According to PBEsol at r²SCAN's lattice, interstitial silicon in α-quartz SiO2 (P3221) (charge state +2, C1 symmetry) (remark: further local modes may be missing) has a shortest Si–O bond length at the defect of 1.632 angstrom.